Formula & Space group & Theory & Calculated band-gap energy [eV] \\
\hline
rubidium thallium titanium chloride (RbTl$_{2}$TiCl$_{6}$) & #2 & HSE & 2.57 \\